First-principles data

v2-sregTM run on orthorhombic Ag2GeS2Se in Cmc2_1, no. 36 finished: electron effective mass m* = 0.13 m_e